Computed values

r²SCAN+rVV10 predicts that Ag [#12] has an E_form of 0.05 eV per atom.
DFT (r2SCAN) predicts that Pb3TiO5 [#26] (remark: without LO-TO splitting) has an ω_max(Γ) of 772 cm^-1.
DFT (r2SCAN) gives the (113) surface of MnRhB2 [#38] a surface energy of 2.06 J/m².
DFT (r2SCAN) predicts that GaAl7N8 [#8] has a net spin moment of 0.00 μB/atom.
hybrid DFT (HSE06) gives TiSi2N4 [#166] a calculated direct band gap of 2.94 eV.
DFT (r2SCAN) gives Ga(OH)2Cl [#1] an energy gain upon hole self-trapping of 1.23 eV and a single-particle level of the hole polaron measured from the VBM of 3.02 eV.
DFT (r2SCAN) gives scheelite-type ThGeO4 a mass density of 7.99 g/cm³, an energy above the lowest-energy combination of other phases of -8 meV/atom and a cohesive energy per atom of 6.55 eV per atom. Experiment gives ThGeO4 (I41/a) a density of 7.98 g/cm³ (scheelite (α), directly measured density).
DFT (r2SCAN) predicts that CaLa2Cu6 [#191] has an E_form of -0.15 eV per atom.
DFT (r2SCAN) predicts that NiZn2 [#194] has a net spin moment of 0.00 μB/atom.
r²SCAN+rVV10 gives Cd2Sn2Sb3P [#5] a shear modulus of 22 GPa and a Young's modulus of 58 GPa.
DFT (r2SCAN) predicts that Gd4NiHf2O12 [#1] has an incompressibility of 179 GPa.
DFT (r2SCAN) predicts that the (211) surface of Ba4SiTe2 [#122] has a surface energy of 0.48 J/m².
DFT (r2SCAN) gives PbMgTeO6 [#163] an E_form of -1.50 eV per atom.
hybrid DFT (HSE06) predicts that CdBeSeS [#9] has a calculated VBM–CBM gap of 3.05 eV.
a fit to the RPA's screening (on r²SCAN's bands) predicts that Sr3CaNb4Si2O14 [#4] has an inverse screening length μ of 1.33 Å⁻¹.
DFT (r2SCAN) predicts that Ba12Zr9Mo2O36 [#65] has an E_form of -3.37 eV per atom.
DFT (r2SCAN) predicts that the (041) surface of MnNi3Al4 [#65] has a work function Φ of 4.66 eV.
DFT (r2SCAN) predicts that Na4Mo3Te5 [#14] has an average volume per atom of 27.0 Å^3/atom.
r²SCAN+rVV10 predicts that the (100) surface of LiIr4Al3 [#139] has a surface energy of 2.77 J/m².
DFT (r2SCAN) predicts that the (11-23) surface of CsLa2RuTe2 [P-3m1] has a surface energy of 0.02 J/m².
HSEsol gives tetragonal BaCN2 a calculated direct band gap of 3.90 eV, a calculated band gap with SOC of 3.75 eV, a mass density of 4.67 g/cm³ and an energy above the lowest-energy combination of other phases of 5 meV/atom. Experiment gives BaCN2 (orthorhombic, Pn21a or Pnma) a density of 3.11 g/cm³ (single crystal, X-ray density, X-ray diffraction).
DFT (r2SCAN) predicts that CuAlTe2 [#33] has an E_form of -0.42 eV per atom.
HSE06+D3 predicts that Cs3KW2S8 [#60] has a net spin moment of 0.00 μB/atom.
r²SCAN+U gives Ni6TeO8 [#225] a mass density of 6.50 g/cm³ and an energy above the lowest-energy combination of other phases of 234 meV/atom.
PET-MAD gives the (11-2) surface of CuPt2O3 [#10] a MLIP molecular adsorption energy of H2O (MLIP-relaxed structures) of -1.21 eV.
DFT (r2SCAN) gives RbLiNb2O4 [P-3m1] a net spin moment of 0.00 μB/atom.
DFT (PBEsol) predicts that Ti4Pt2C2N [#164] has a shear modulus of 115 GPa and a Young's modulus of 299 GPa.
DFT (r2SCAN) predicts that Co2Ni2Pt5 [#139] has an incompressibility of 232 GPa.
hybrid DFT (HSE06) predicts that Li2Cu2HgZnSnSiS8 [#3] has a calculated VBM–CBM gap of 2.22 eV.
HSEsol predicts that Mg16Cd7Sb2Te23 [#1] has a calculated VBM–CBM gap of 1.89 eV.
DFT (r2SCAN) predicts that La4Si2O8NF [#4] has a net spin moment of 0.00 μB/atom.
DFT (r2SCAN) predicts that the (310) surface of CsCl-type RuAl has a work function Φ of 4.18 eV.